With r2SCAN, we obtain for Ba3Rh(CN)3 (P63/m, No. 176) a first-order pressure coefficient of the electronic gap of 0.4 meV/GPa, a calculated ∂Eg/∂(ln V) of -0.02 eV, a calculated aV (lowest direct gap) of -1.66 eV and a bulk modulus B of 52.5 GPa.
Calculations on VN2F4 (P2/m, No. 10) with r2SCAN+U+rVV10 yield a first-order pressure coefficient of the electronic gap of -38.3 meV/GPa, a calculated ∂Eg/∂(ln V) of 0.41 eV, a calculated aV (lowest direct gap) of 0.13 eV, a relative change in magnetic moment per unit volumetric strain, (dM/M)/(dV/V) of 0.02 and a bulk modulus B of 10.8 GPa.